We ran RPBE on RuMo3 (Fm-3m, #225) (remark: doubtful: the cell and its end members may not have kept one structure) and found that its alloy formation energy referenced to the Im-3m phases of molybdenum and ruthenium is 16.13 meV atom⁻¹.